According to r²SCAN, V2AlFe5 (space group C222, no. 21) (remark: doubtful: the cell and its end members may not have kept one structure) has a mixing enthalpy with respect to I4/mmm VAl3 and I4/mmm VFe3 of 7.021 meV atom⁻¹.